HgGeS2, sheet, on the lattice of HgGeSe2 | hybrid DFT (HSE06) (remark: doubtful) | electron affinity 5.27 eV
WSSe, sheet | DFT (PBEsol) | electron affinity 3.68 eV
Sn2Pt2S4Te3Se, sheet | DFT (r2SCAN) (remark: doubtful: the k-points may have missed a band edge, or a crossing of bands) | electron affinity 4.74 eV
Zr2SnPtSe8, sheet | hybrid DFT (HSE06) | electron affinity 4.94 eV
GeBi2Te4, two-dimensional (2D) nanosheet, ε_biax = +2% in plane | HSE06@PBE | electron affinity 4.28 eV
SnPtS2Se2, two-dimensional (2D) nanosheet, ε_biax = -1.2% in plane | RPBE (remark: doubtful) | electron affinity 4.76 eV
MoS2, two-dimensional (2D) nanosheet | hybrid DFT (HSE06) | electron affinity 4.11 eV
HfS2, two-dimensional (2D) nanosheet | DFT (PBEsol) | electron affinity 5.21 eV
GeSnI4, sheet, -0.75% biaxial strain in its plane | PBE+D3(BJ) | electron affinity 3.89 eV
SbRhS4, two-dimensional (2D) nanosheet | rSCAN | electron affinity 5.65 eV
GeSb2Te4, sheet | DFT (r2SCAN) | electron affinity 4.16 eV
MoSSe, sheet | rSCAN (remark: doubtful) | electron affinity 3.74 eV